Within PBEsol, trigonal NiCuAl (space group P3m1) (+2.4% biaxial strain in the (10-10) plane) is found to have a unit-cell parameter c of 6.103 Å, a volumetric mass density of 6.682 g/cc, a mean nearest-neighbor separation of 2.484 Å, a minimum distance from Cu to its nearest neighbors of 2.542 Å, a distance from copper to the furthest atom in its first coordination sphere of 2.711 Å and a relative change in the (10-10) interplanar spacing of -2.254 %.
tetragonal IrCuAl2 (space group P4/mmm) (-2% biaxial strain in the (100) plane) was studied in PBE, where its unit-cell parameter c equals 5.911 Å, its volumetric mass density equals 9.641 g/cc, its mean nearest-neighbor separation equals 2.582 Å, its minimum distance from Ir to its nearest neighbors equals 2.603 Å, its distance from iridium to the furthest atom in its first coordination sphere equals 2.603 Å and its relative change in the (100) interplanar spacing equals 2.549 %.